Computed values

formula, symmetry, system, theory, remark, result
adsorbate-free Ir(111), -, "I atom (bonded to Ti, and to Ir of the surface) of intact adsorbed TiI4, 0.98 nm⁻² coverage", r2SCAN on r2SCAN+rVV10 geometries, "partly dissociated, with a bond stretched by over 18%; at best metastable, as a reacted form is lower", "I Bader charge (ground state) -0.35 e; Bader atomic charge q(I) in the core-hole final state, hole charge counted 0.02 e; extra electrons in the adsorbate's Bader volumes with the core hole relative to the ground state (overestimate of charge transfer) 0.79"
zircon-type HfO4Si, -, "vanadium substituting for Hf, charge -1, spin 1, about Cs symmetry, nucleus: V with 7 O at 2.01 to 2.28 Å, part of the defect and with the most spin", HSE, "transition-metal guests' couplings missed their lab check; the orbital term is left out, and may be large", ⁵¹V principal hyperfine parameter Aii closest to zero -81.4 MHz; second-strongest principal component of the vanadium-51 hyperfine coupling -183 MHz; strongest principal component of the vanadium-51 hyperfine coupling -192 MHz; core-electron contribution to the ⁵¹V Fermi contact coupling -244 MHz
clean (0001) face of Al2O3 in the alpha phase, -, "F atom (bonded to Al of the surface; F-surface Al 1.66 Å) of the adsorbed product of the step WF5* → WF4* + F* (earlier: WF6 dissociates at its bond to F), 0.73 nm⁻² coverage", HSE06 ΔSCF on r2SCAN+rVV10 geometries, not checked against measurements; the product may have lower forms, F 1s core-electron binding energy shift (ΔCEBE) relative to F bound to W in an isolated WF6 molecule -5.04 eV
diamond (C), -, "As substitutional adjacent to interstitial C, charge +2, C1 but nearly Cs symmetry, local vibrational mode: the 3rd highest of 3 found about its light atoms, mostly of atoms other than the defect's C", RPBE at r2SCAN's lattice, -, harm. freq. 1439 cm⁻¹
rock-salt MgO, -, "Al substituting for Mg adjacent to N substituting for O, charge +1, spin 1/2, about C2v symmetry, nucleus: Mg with 5 O at 2.05 to 2.13 Å and 1 N at 2.16 Å, 2.16 Å from the atom with the most spin, mean of 4 alike", HSE, -, magnesium-25 quadrupole coupling constant eQV_zz/h 1.45 MHz; asymmetry of the EFG tensor 0.74; spin-up minus spin-down electron count in the atom's Voronoi cell 0.016 electrons; spin-up minus spin-down p occupation in the atom's PAW sphere 0.003 electrons; Nd↑ − Nd↓ in the atom's PAW sphere 0.002 electrons
bare m-ZrO2(001) + 5.6 HBr(ads)/nm² in a rearranged geometry, -, 1.07 nm^2 surface supercell, r2SCAN+rVV10, "a rebuilt layer, which a real surface needn't reach", number of severed backbonds in the slab cell 2
NiH(CH2CHCH2)···GeH3CH2CHCH2 product complex formed by gas-phase ligand exchange between Ni(CH2CHCH2)2 and GeH4, -, singlet state, ωB97X-D3(BJ), -, entropy change from the isolated reactants at 298 K and 1 bar -134.6 J/(mol K); carbon–hydrogen interatomic distance for the additional bond joining the reactants 2.24 angstrom; Mayer bond order of the additional C–H bond between the two reactants 0.15; sum of Hirshfeld charges on the atoms of the first reactant 0.00 e
bond scission in CH3NC(CH3)NCH2* to give CH3NC(CH3)N* and CH2* on NiSi(010) with a mixed Ni–Si termination (axis convention b < a < c), -, -, rev-vdW-DF2, this method missed its lab check, activation energy from the adsorbed reactant 1.40 eV; transition-state energy referenced to the vapor-phase reactant -2.45 eV
HfZrO4, Pc, "Ta on Hf's site next to a vacancy of O, polar orthorhombic phase, Hf and Zr in alternate (001) planes, charge -2, spin 1/2, on the O site with 1 Hf and 2 Zr at a mean 2.11 Å, about C1 symmetry, nucleus: Zr with 6 O at 2.03 to 2.31 Å, 3.06 Å from the atom with the most spin", HSE, not checked against measurements, e²qQ/h (⁹¹Zr) 22.5 MHz; asymmetry of the EFG tensor 0.86
rutile TiO2, P42/mnm, "Tc on Ti's site, net spin 2 μB at charge +1 and 3 μB at charge 0", DD-r2SCAN, "depends on the cell's size; the host also self-traps holes; such barriers missed their lab check, and real ones can be far lower", "activation barrier for capture of a hole at charge 0, Marcus model 0.08 eV"
atomic Cl adsorbed on Si-terminated CoSi2(111) precovered with 1.8 PF3 per nm², -, 1.12 nm² cell, r2SCAN+rVV10//rev-vdW-DF2, the same calculation in rev-vdW-DF2 missed its lab check on clean surfaces, ΔE_ads (negative for stable adsorption) -3.20 eV; shift in adsorption energy vs. the clean surface (positive if weaker) 0.17 eV
the reactant complex of the gas-phase silylation IrCl3 + SiHCl3 → Ir(SiCl3)Cl2 + HCl, -, triplet, ωB97X-D3(BJ), -, Ir–Cl distance (bond broken in the reaction) 2.20 angstrom; Mayer bond index of the Ir-Cl bond that the reaction cleaves 1.09; H–Si distance (bond broken in the reaction) 1.96 angstrom; Mayer bond index of the H-Si bond that the reaction cleaves 0.28; d(Ir–Si) for the bond formed by the reaction 2.39 angstrom; MBO of the Ir–Si bond that forms in the reaction 0.73